When Gd1 La1 Pt1 in Pnma is calculated with r2SCAN, the largest atomic magnetic moment is 7.16 Bohr magnetons, the magnetization is 0.00 T, the abs((N_↑ − N_↓)/(N_↑ + N_↓)) at E_F is 0.0 % and the energy of the lowest non-ferromagnetic order relative to the ferromagnetic state is -33 meV per magnetic atom.
We ran r2SCAN+rVV10 on FeOCl·4H₂O in P4/m and found that its largest atomic magnetic moment is 3.73 Bohr magnetons, its magnetization is 0.00 T and its energy of the lowest non-ferromagnetic order relative to the ferromagnetic state is -199 meV per magnetic atom.
When B1 Mg1 Ni2 O5 in P2/m is calculated with r2SCAN (remark: the magnetic order is undecided), the largest atomic magnetic moment is 1.67 Bohr magnetons, the magnetization is 0.14 T, the abs((N_↑ − N_↓)/(N_↑ + N_↓)) at E_F is 100 % and the energy of the lowest non-ferromagnetic order relative to the ferromagnetic state is -1.8 meV per magnetic atom.
When NiMoO3 in R3c is calculated with r2SCAN+U, the largest atomic magnetic moment is 1.64 Bohr magnetons, the magnetization is 0.00 T and the energy of the lowest non-ferromagnetic order relative to the ferromagnetic state is -49 meV per magnetic atom.
We ran r2SCAN on Co5 Se4 in R3m and found that its largest atomic magnetic moment is 2.36 Bohr magnetons and its abs((N_↑ − N_↓)/(N_↑ + N_↓)) at E_F is 26 %.
We ran r2SCAN+U on Fe1 Mo1 O6 Sr2 in P2₁/c and found that its largest atomic magnetic moment is 3.55 Bohr magnetons, its magnetization is 0.37 T and its energy of the lowest non-ferromagnetic order relative to the ferromagnetic state is 1 meV per magnetic atom. Experimentally, Fe1 Mo1 O6 Sr2 (tetragonal double perovskite, I4/m) has a saturation magnetisation of 0.339 T (low-temperature limit).
We ran r2SCAN on Br2 Cl2 Os1 in P-31m and found that its largest atomic magnetic moment is 1.28 Bohr magnetons, its magnetization is 0.00 T and its energy of the lowest non-ferromagnetic order relative to the ferromagnetic state is -55 meV per magnetic atom.
When Co2Pt2Zn in Immm is calculated with PBE, the largest atomic magnetic moment is 1.83 Bohr magnetons, the magnetization is 0.00 T, the abs((N_↑ − N_↓)/(N_↑ + N_↓)) at E_F is 0.0 % and the energy of the lowest non-ferromagnetic order relative to the ferromagnetic state is -5 meV per magnetic atom.